{"compound": "an O vacancy in amorphous In-Ga-Zn oxide (In:Ga:Zn = 2:3:1)", "system": "174-atom sample no. 3", "method": "HISS + transition-state theory with r2SCAN prefactors", "remark": "a learned potential made the glass; not checked against measurements", "activation energy of the defect's diffusivity (charge +2, 100 to 400 °C) [eV]": 1.53, "log10 of the diffusivity's Arrhenius prefactor in cm²/s (charge +2, 100 to 400 °C)": -1.7}
{"compound": "oxygen vacancy in 1:3:2 amorphous In-Ga-Zn oxide (In:Ga:Zn cation ratio)", "system": "168-atom sample no. 1", "method": "r2SCAN + transition-state theory", "remark": "a learned potential made the glass; not checked against measurements; corrected for the glass's own relaxation", "activation energy of the defect's diffusivity (charge +2, 100 to 400 °C) [eV]": 1.45, "log10 of the diffusivity's Arrhenius prefactor in cm²/s (charge +2, 100 to 400 °C)": -1.7}
{"compound": "V_O in low-density a-InGaZnO4 (5.53 g/cm³)", "system": "mean over samples", "method": "DD-PBE0 + transition-state theory with r2SCAN prefactors", "remark": "a learned potential made the glass; not checked against measurements", "activation energy of the defect's diffusivity (charge +2, 100 to 400 °C) [eV]": 1.42}
{"compound": "H_i in a-Ga-Zn-O (Ga:Zn = 2:1)", "system": "168-atom sample no. 8", "method": "HSE06 (relaxed in HSE06) + transition-state theory with r2SCAN prefactors", "remark": "a learned potential made the glass; the activation energy is too high, to judge by measurements", "activation energy of the defect's diffusivity (charge +1, 100 to 400 °C) [eV]": 1.19, "log10 of the diffusivity's Arrhenius prefactor in cm²/s (charge +1, 100 to 400 °C)": -1.7}